| Crystal | Symmetry | System | Theory | Net moment [μB per atom] |
|---|---|---|---|---|
| UAg2Si2 | I4/mmm | - | hybrid DFT (HSE06) | 0.6 |
| ordered TiW0.5Mo0.5Co4 | P3m1 | - | DFT (PBEsol) | 0.4 |
| NbVF6 | I4/mmm | -1% biaxial strain in the (110) plane | DFT (PBEsol) | 0.0 |
| ReSnS2Se2 | P-3m1 | - | rVV10 | 0.1 |